Computed values

1. HfC (space group Fm-3m), Ga migration by the vacancy mechanism, on C's site, paired with a vacancy of C: r2SCAN magnetic moment of Ga (in the lowest state) 0 μB, relaxation volume (in the lowest state) 12.7 Å³, shortest Ga-Hf distance (in the lowest state) 2.51 Å